| compound | system | theory | remark | strongest-binding-site segregation energy, relative to the most stable site in bulk Cu (negative if bound) [eV] |
|---|---|---|---|---|
| W segregated at the fcc Cu Σ5 (210)[001] symmetric tilt GB | 1.17 solute atoms per nm² | DFT (PBEsol) | the same calculation in r2SCAN missed its lab check | -0.34 |